Calculated properties

At the DD-PBE0 on HSE06 geometries level, an As dopant on a N site in beta-N4Si3 (space group No. 176) (charge -1, spin 1/2, on the N site with 3 Si at a mean 1.74 Å, about C1 symmetry, nucleus: N with 3 Si at 1.71 to 1.76 Å, 1.76 Å from the atom with the most spin) (remark: this charge is never the stable one) shows an isotropic ¹⁴N hyperfine coupling a of 81.5 MHz, an axial ¹⁴N hyperfine coupling b (A∥ = a + 2b) of 3.62 MHz and a net spin on the atom (in its Voronoi cell) of 0.098 electrons.